Calculated properties

1. K2PdS2 (Cmc21): r²SCAN theoretical smallest direct gap 1.765 eV
2. Sr2CaTe3 (P-3m1): DD-RSH-CAM theoretical smallest direct gap 3.653 eV